[MACE-MPA-0 (machine-learned potential)] AlGaNP (space group Pm, no. 6), 2/2 SL: atomic volume = 15.6 Å³/atom
[PBEsol] GaBP2O8 (space group P-4, no. 81), 1/1 SL: theoretical band gap = 5.45 eV
[TPSS] HfZrTi2Ge4 (space group Pmm2, no. 25), 1/1 SL: theoretical band gap = 0.00 eV
[PBE+D3(BJ)] BiSbSTe2, 2D slab (remark: doubtful): E_vac − E_CBM = 4.82 eV
[PBEsol] Zr2N (space group P4_2/mnm, no. 136): formation energy from the elements = -1.41 eV atom⁻¹
[TPSS] CdMg3S4 (space group Cm, no. 8): atomic volume = 23.7 Å³/atom
[PET-OMAD-S (machine-learned potential)] TaAsP (space group Pmmn), 2 + 2 superlattice: GH = 88.20 GPa, E_VRH = 221.5 GPa
[r²SCAN+rVV10] MnBi2Te4, 2D slab, parallel-stacked bilayer, Te on top of Bi: E_vac − E_CBM = 4.09 eV
[PBE+D3(BJ)-ATM] rutile titania: theoretical band gap = 1.86 eV [experiment: band gap = 3.01 eV (rutile)]
[PBE] PdPtGeSi (space group Pm, no. 6), 1/1 SL: formation energy from the elements = -0.53 eV atom⁻¹
[PET-OMAD-S (machine-learned potential)] PtPdSi2 (space group Pmc2_1, no. 26): atomic volume = 14.7 Å³/atom
[PBEsol] In3AlP4 (space group Cm, no. 8): electron effective mass = 0.09 m₀
[PET-OMAD-S (machine-learned potential)] Ti4CN (space group I-4m2, no. 119): formation energy from the elements = -1.09 eV atom⁻¹
[MACE-MPA-0 (machine-learned potential)] Si3GeSn2 (space group Cm): bulk modulus = 66 GPa
[rev-vdW-DF2] PbBr2 (lead dibromide), 2D slab, bilayer, parallel stacking, Br above subsurface Br: interlayer binding energy of the bilayer = 0.162 J/m2
[PBEsol+SOC] Mg2ZnCdTe4 (space group P-4m2, no. 115), 1/1 SL: electron effective mass = 0.11 m₀